[rev-vdW-DF2//r2SCAN+rVV10] amorphous SiO2 with 4.1 OH/nm², reaction [C2H3O2]* + Ru(EtCp)(dmpd) → dmpd* + [C2H3O2]Ru(EtCp) (Ru(EtCp)(dmpd) = (2,4-dimethylpentadienyl)(ethylcyclopentadienyl)ruthenium) at a full inhibitor layer of acetic acid (bound by AcOH + OH* → C2H3O2* + H2O; 3.4 per nm²), less one molecule per cell,, 1.45 nm² supercell (remark: not checked against measurements; a higher saddle may lie on the way; from a constrained structure, not a true saddle; one patch of a glass that a learned potential made; the slab has a lower form): transition-state energy relative to the separated reactants = 3.59 eV, ETS − EIS, with the adsorbed state as initial state (IS) = 4.30 eV